Computed values

When thermal ALD of Mo5Si3 on Si-terminated Mo5Si3(110) from MoCl5, then SiH3Cl (doses: 10 Pa for 2 s then 100 Pa for 10 s, with 5 s purges) is calculated with a mean-field microkinetic model on RPBE//rev-vdW-DF2 (worse than guessing on published processes) (remark: this model missed its lab check; some by-products' volatility is assumed; no growth of Mo5Si3; that may be false, as this functional puts deposition too far uphill), the net Mo deposition per ALD cycle at 100 °C is 0.00 atoms/nm² and the net Si deposition per ALD cycle at 100 °C is 0.00 atoms/nm².